DFT results

With HSE06, we obtain for a film of cadmium tin arsenide (100) on copper indium telluride (001), fit 2 (remark: not checked against measurements) a valence band lineup (CdSnAs2 measured from CuInTe2) of -0.51 eV and a conduction band lineup (CdSnAs2 measured from CuInTe2) of -1.15 eV. With r²SCAN+rVV10 with HSE06 band edges, we obtain for a film of beryllium selenide (110) on copper aluminum disulfide (110), fit 2 (remark: this method missed its lab check) a valence band lineup (BeSe measured from CuAlS2) of -0.21 eV and a conduction band lineup (BeSe measured from CuAlS2) of -0.01 eV.